DFT results

Task: estimate the hybrid DFT (HSE06) result for O vacancy near the amorphous SiO2/amorphous InGaZnO4 interface (d = 1.2 Å from interface 2 into a-InGaZnO4, local coordination 3 × In) (remark: one site in one model; the glass itself may hold the carrier; includes a wider rearrangement of the stack; not converged with the cell's size; a lower structure may be missing; this method missed its lab check).
Answer: transition level above valence band of amorphous InGaZnO4 (+2/0) 2.13 eV, transition level below conduction band of amorphous InGaZnO4 (+2/0) 0.50 eV, transition level above valence band of amorphous SiO2 (+2/0) 3.29 eV and transition level below conduction band of amorphous SiO2 (+2/0) 4.18 eV